| Formula | Space group | Functional | ab-plane ρ × λ [10⁻¹⁶ Ω m²] | out-of-plane (c-axis) ρλ product [10⁻¹⁶ Ω m²] |
|---|---|---|---|---|
| hcp Ag | P63/mmc | LDA | 8.418 | 9.047 |